At the optB88-vdW level, monoclinic BaCa3Zn4Sn4 (space group C2/m, no. 12) (remark: doubtful: it includes the strain energy of another functional's geometry) shows a BaZnSn–CaZnSn mixing energy (P63/mmc endmembers as reference) of 7.819 meV atom⁻¹.